Simulation summary

aqueous SiF₃-OSi(OH)F₂ + H₃PO₄ reaction (Si–O cleavage, SiO₂ cluster model), associative pathway, 3 additional explicit waters, etchant concentration 1 mol/L / ωB97M-V/SMD//B3LYP-D4 (remark: this method missed its lab check) / electronic energy of the reactant complex relative to the isolated reactants: -57.7 kJ/mol / electronic energy change from the separated reactants to the first intermediate (adduct): -80.3 kJ/mol / E_el(TS2, Si–O forming) − E_el(separated reactants): -60.8 kJ/mol / ΔE_elec of INT2 (adduct) vs. separated reactants: -74.5 kJ/mol / third-transition-state electronic energy ΔE measured from the isolated reactants (Si–O bond scission accompanied by H transfer): -41.2 kJ/mol / electronic energy of the post-reaction complex with respect to the separated reactants: -55.5 kJ/mol
dissociative ionization of gaseous Mo(CO)(NH₃) to Mo(CO)⁺ + NH₃ + 2e⁻ by electron impact / r2SCAN-D4//ωB97X-D3(BJ) (remark: not checked against measurements) / thermochemical threshold at 0 K: 7.78 eV
O vacancy near the amorphous HfO₂/amorphous InGa₃Zn₂O₈ interface, 6.3 Å into the amorphous InGa3Zn2O8 from interface 1, total charge 0, reaction: the O vacancy + H2 → 2 H on its cations / r2SCAN+rVV10 (remark: one path at one site in one model; an end point may not be fully relaxed; not checked against measurements) / activation energy of the forward reaction: 0.59 eV / reverse activation energy: 1.12 eV / reaction energy (negative = exothermic): -0.53 eV
bond scission of adsorbed SiHCl that gives SiH* and Cl* on molybdenum (321) / harmonic transition-state theory on RPBE//rev-vdW-DF2 / log10(k_f/s⁻¹) at 200 °C: 10.3 / log10(k_f/s⁻¹) at 300 °C: 10.6 / log10(k_f/s⁻¹) at 400 °C: 10.9 / log10 of the reverse reaction rate per site in s⁻¹ at unit coverages and 300 °C: 1.0
gas-phase reaction WF5 → WF4 + F / a collision-limit estimate on ωB97M(2)//PBE0-D3(BJ) (remark: not checked against measurements) / log10 of the upper-bound first-order rate constant (s⁻¹) in the high-pressure limit at 200 °C: -32.4 / log10 of the upper-bound first-order rate constant (s⁻¹) in the high-pressure limit at 300 °C: -23.9 / log10 of the upper-bound first-order rate constant (s⁻¹) in the high-pressure limit at 400 °C: -18.0
(Ca, Zr)-codoped w-AlN with Ca on 8.33% and Zr on 8.33% of cation sites, (0001) film, equibiaxial strain +3%, one SQS realization, cell contents Al₄₀Ca₄Zr₄N₄₈ / r2SCAN+rVV10 (remark: the same calculation in HSE06 missed its lab check) / calculated E_g (counting any defect levels): 2.59 eV
reaction Co(acac)2* → Co(acac)* + acac* on Al/Co-terminated CoAl(110) precovered with 5.0 CH3 per nm², 1.6 nm² cell, acac: acetylacetonate / r2SCAN+rVV10//rev-vdW-DF2 (remark: the same calculation in rev-vdW-DF2 missed its lab check on clean surfaces' barriers; the energy of spin polarization is rev-vdW-DF2's; the layer rearranges into a higher form than its reference, and a lower one may exist; the clean surface's value is doubtful; getting through the layer probably has a higher barrier; only an estimate, as no saddle converged; the slab's lower magnetic state isn't used; may be off by tenths of an eV, from the treatment of spin; may be bound too weakly, as this method favours another spin; it binds differently on the clean surface) / coverage-induced shift of the transition-state energy from its clean-surface value, both relative to the gas phase: 0.69 eV
C [Fd-3m, no. 227], carbon–hydrogen defect pair (Cᵢ–Hᵢ), charge 0, spin 1/2, about Cs symmetry, nucleus: C with 4 C at 1.50 to 1.56 Å, 2.21 Å from the atom with the most spin, mean of 2 alike / hybrid DFT (HSE06) / ¹³C isotropic hyperfine parameter a_iso: 40.1 MHz / ¹³C anisotropic hyperfine parameter b (A∥ = a + 2b): 3.62 MHz / Voronoi spin population of the atom: 0.031 electrons / s-orbital spin population in the atom's PAW sphere: 0.006 electrons / integrated p spin density inside the atomic PAW sphere: 0.015 electrons
adsorbed Co monomer on Cu(100) stretched biaxially by 3% / transition-state theory on r2SCAN+rVV10 (remark: not checked against measurements) / hop frequency per pathway in the easiest direction at 25 °C: 8.0 s⁻¹ / hop frequency per pathway in the easiest direction at 100 °C: 1800 s⁻¹ / hop frequency per pathway in the easiest direction at 250 °C: 850000 s⁻¹ / hop frequency per pathway in the easiest direction at 400 °C: 2.6e+07 s⁻¹
N at the Se site of monolayer GeSe in its puckered, phosphorene-type phase (free-standing) / r2SCAN+rVV10 (remark: the carrier is lower when delocalised; such values missed their lab check) / transition level ε(+/0) measured from the VBM: -0.32 eV / transition level ε(+/0) measured down from the CBM: 1.93 eV / (+1/0) charge transition level relative to the vacuum level: -5.31 eV
amorphous InGaZnO₄ (a-InGaZnO₄), O atom (neighbours In at 2.09 Å (which has 5 O), In at 2.10 Å (5 O), In at 2.14 Å (5 O); 2.63 Å from the defect) at an O vacancy (charge +2; the missing O was bonded to 2 In and 2 Zn; nearest metals Zn at 2.2 Å, In at 2.4 Å, In at 2.4 Å, Ga at 3.0 Å and Zn at 3.5 Å) / DFT (r2SCAN) (remark: such values missed their lab check; a learned potential made the glass; includes a lasting rearrangement of the glass) / NQCC C_Q for ¹⁷O: 4.13 MHz / asymmetry parameter η of the electric field gradient tensor: 0.27
the gas-phase silylation MoO2F2 + SiH2Cl2 → MoO2(SiHCl2)F + HF / transition-state theory with Eckart tunneling on r2SCAN-D4//ωB97X-D3(BJ) (remark: not checked against measurements) / log10(k_∞/cm³ molecule⁻¹ s⁻¹) at 100 °C: -36.7 / log10(k_∞/cm³ molecule⁻¹ s⁻¹) at 200 °C: -32.0 / log10(k_∞/cm³ molecule⁻¹ s⁻¹) at 300 °C: -28.8 / log10(k_∞/cm³ molecule⁻¹ s⁻¹) at 400 °C: -26.6
the reaction SiH3SiH* → SiH3* + SiH* on Co/Si-terminated CoSi(100) / rev-vdW-DF2 (remark: this method missed its lab check) / activation energy from the adsorbed reactant: 0.37 eV
non-crystalline HfO₂ with 6.7 surface OH groups per square nanometer, reaction O-H* + Hf(NMe2)4 → O-Hf(NMe2)3* + HNMe2 (Hf(NMe2)4 = tetrakis(dimethylamido)hafnium) at a full inhibitor layer of trichloro(propyl)silane (bound by Si(nPr)Cl3 + H* → SiC3H7Cl2* + HCl; 2.5 per nm²), less one molecule per cell,, 1.19 nm² periodic slab model / r2SCAN+rVV10 (remark: not checked against measurements; a surface atom is drawn up, over an unknown barrier; one patch of a glass that a learned potential made) / reaction energy from the separated reactants to the adsorbed products: -1.21 eV / overall energy change of reaction from isolated reactants to isolated products: -0.38 eV
tetragonal (P42/nmc) Hf₀.₅Zr₀.₅O₂ doped with W on 12.5% of the cation sites and charge-compensating vacancies on 6.25% of the cation sites, stress-free, Zr₁₄Hf₁₂W₄O₆₄ SQS supercell, one configuration / r2SCAN+rVV10 (remark: the tetragonal cell is distorted, and is tetragonal only on average) / effective coordination number of W: 5.0 / average bond length of W: 1.876 angstrom / effective coordination number of Hf: 6.8 / average bond length of Hf: 2.141 angstrom / effective coordination number of Zr: 6.7 / average bond length of Zr: 2.145 angstrom
the gas-phase dissociative ionization e⁻ + AcOEt → CH3CH2OCO⁺ + CH3 + 2 e⁻, parent molecule: ethyl acetate / ωB97M-V//ωB97X-D3(BJ) / thermochemical threshold at 0 K: 10.97 eV
Ni_Rh in Rh(100) (site depth 3.7 Å) / r2SCAN+rVV10 on rescaled rev-vdW-DF2 geometries (remark: the same calculation in rev-vdW-DF2 missed its lab check on pure metals) / E_f(Ni_Rh) referenced to solid Rh and FM bulk Ni: 0.32 eV
reaction [Si(OH)₄] + C₉H₇NO ⇌ [Si(C₉H₆NO)(OH)₃] + H₂O in aqueous solution, ligand, in any protonation state: 8-hydroxyquinolinate / ωB97M-V/SMD//B3LYP-D4 with 12 explicit outer waters (remark: not checked against measurements, and ωB97M-V/SMD's mean absolute error on binding constants is 1.8 log units) / base-10 logarithm of the equilibrium constant at 25 °C: -2.2 / standard Gibbs free energy of reaction at 25 °C: 12.3 kJ/mol
amorphous SiO₂ dried to 1.4 free OH per nm², with strained Si atoms exposed, reaction [C6H5N]H* + HfCl4 → [C6H5N]HfCl3* + HCl at a full inhibitor layer of aniline (bound by aniline → C6H6N* + H*; 1.4 per nm²), 1.45 nm² periodic slab model / HSE06-D3(BJ)//r2SCAN+rVV10 (remark: not checked against measurements; one patch of a glass that a learned potential made; the slab has a lower form) / overall energy change of reaction from isolated reactants to isolated products: 0.11 eV
hydrolytic cleavage of the Ge–O bond in a GeF₃-OSiH₃ cluster representing the oxide of SiGe in water, associative mechanism, in pure water, 3 extra water molecules treated explicitly / PBE0-D3(BJ)/SMD//B3LYP-D4 (remark: this method missed its lab check; no saddle was found, so a constrained structure stands in for it) / relative Gibbs energy of TS1 (Ge-O formation, 25 °C, separated reactants taken as zero): 27.0 kJ/mol
second intermediate in the aqueous cleavage of the Si-O bond of SiF2-O in the ring SiF2O(SiH2O)4 (a cluster model of SiO2) by HF2⁻, 3 further explicit waters, etchant at 1 mol/L, associative path; at this point: adduct / ωB97M-V/SMD//B3LYP-D4 / Wiberg bond index of the Si–O bond to the leaving group: 0.47 / charge of the central Si in Knizia's intrinsic atomic orbital scheme: 1.94 e / IAO atomic charge on the departing O atom: -0.97 e
ordered Hf₀.₅Zr₀.₅O₂ [Pc, no. 7], vacancy–hydrogen defect pair (V_O–Hᵢ), alloy with ordered site occupancies, energetically preferred defect structure taken separately for each charge / hybrid DFT (HSE06) (remark: not checked against measurements) / relaxation volume in charge state -1 with the Fermi level at the valence band maximum: 0.7 Å³ / relaxation volume in charge state -1 with the Fermi level at the conduction band minimum: -1.0 Å³ / dE_f/dε_∥ ((001) biaxial strain, tension positive, charge state -1, E_F = E_VBM): -49 meV/% / ∂E_form/∂ε for [100] uniaxial loading with free lateral relaxation, tensile strain positive, charge -1, Fermi energy at the VBM: 8 meV/%
bare Ge(001)-2×1, band of the bend of GeH bonded to three Ge (2 modes per cell) at the reacting site after the step Si2H6(g) → Si2H5* + H* (at neighbouring atoms of two dimers in one row (bare Ge and bare Ge)), slab model with a cell area of 2.6 nm² / r2SCAN+rVV10 (remark: the product may have lower forms) / lower end of the band's harmonic frequency range: 552 1/cm / harmonic frequency ω of the band's highest-frequency mode: 562 1/cm
gaseous C2H5Cl, name: chloroethane / ωB97X-D3(BJ) / net Hirshfeld charge on the CH₃ fragment: 0.03 e / net Hirshfeld charge on the CH₂ fragment: 0.06 e / Hirshfeld charge on Cl: -0.09 e